We ran r²SCAN on fluorine substituting for oxygen (F_O) (next to 2 Zr) in pyrochlore gadolinium zirconate (1 in every 28 substituted) and found that its net spin magnetisation per cell is 57 μ_B and its maximum atom-resolved spin moment is 6.922 μ_B.
When the (11-20) surface of RbGaSbH (space group P3m1) (8.7 Å film) is calculated with r²SCAN, the electron affinity is 2.54 eV.
When a neutral Ir vacancy (site 2 of 3) in Sr2Ir4InGe3 (space group P-4m2) (30-atom cell) is calculated with GGA-PBEsol, the D(E) averaged from about 0.4 eV below to about 0.4 eV above EF is 0.473 states/eV per atom.
When a neutral tin vacancy (V_Sn) (next to 4 Au and 2 Cu) in triclinic Au4CuInSn6 (space group P1) (24-atom cell, μi = μi(pure element)) is calculated with HSE (remark: doubtful: it includes the strain energy of another functional's geometry), the ΔEf is 1.25 eV.